Computed values

Hf3Ru2Pd, (101) film, about 12 Å thick ({310} on the underlying cubic axes), with Fe for the outermost Ru by PBEsol -> work function φ 3.83 eV
LaRuZn (P-62m), (10-10) facet, film 18.0 angstroms in thickness by PBEsol -> work function φ 2.94 eV
Ag2Cu3 (P4/nmm), (110) facet, film 8.1 angstroms in thickness by PBEsol -> work function φ 4.67 eV
S6TaZr2, two-dimensional crystal by r²SCAN -> work function φ 5.26 eV
Hf2Se3 (P21/m), (110) facet, film 12.7 angstroms in thickness by r²SCAN (remark: doubtful: the cell's symmetry or starting geometry may have kept it from a lower structure) -> work function φ 3.39 eV
BaGa2GeIn (C2), (100) facet, film 9.7 angstroms in thickness by HISS+SOC -> work function φ 3.69 eV
Au2RhY (I-4m2), (100) facet, film 6.2 angstroms in thickness by LDA -> work function φ 3.87 eV
AlFe5V4 (P4/mmm), (110) facet, film 8.0 angstroms in thickness by PBEsol -> work function φ 4.75 eV
MoTa5 (C2/m), (100) facet, film 19.6 angstroms in thickness by PBEsol -> work function φ 3.91 eV
Ba2MgSn6 (P-3m1), (11-20) facet, film 6.9 angstroms in thickness by PBEsol -> work function φ 3.86 eV
CoNi2Ru (P-6m2), (11-20) facet, film 5.1 angstroms in thickness by PBEsol -> work function φ 4.61 eV
MoRuNi (P21/m), (010) surface, 4.2 Å film by r2SCAN+rVV10 -> work function φ 4.82 eV